According to HSE06, stannite Cu2HgGeS4 ((110)-plane biaxial strain: -3%) has a strain normal to the (110) plane of 2.380 %.
According to HSE06, Na2AlH5 [P4/mmm] (+1.2% biaxial strain in the (110) plane) has a strain normal to the (110) plane of -1.177 %.
At the r2SCAN level, AgPtAu6 [I4/mmm, #139] ((110)-plane biaxial strain: +0.75%) shows a strain normal to the (110) plane of -1.113 %.
At the r2SCAN level, V5Al4 [I4/mmm, #139] ((110)-plane biaxial strain: -1%) shows a strain normal to the (110) plane of 0.764 %.
At the r2SCAN level, RhCo3Ni2Ga6 [I4/mmm, #139] ((110)-plane biaxial strain: +3%) shows a strain normal to the (110) plane of -3.425 %.
At the r2SCAN level, HfZrPt12In2 [I4/mmm, #139] ((110)-plane biaxial strain: +4.5%) shows a strain normal to the (110) plane of -5.320 %.
At the r2SCAN level, Rb2MoOCl5 [I4mm] (+1% biaxial strain in the (110) plane) shows a strain normal to the (110) plane of -0.951 %.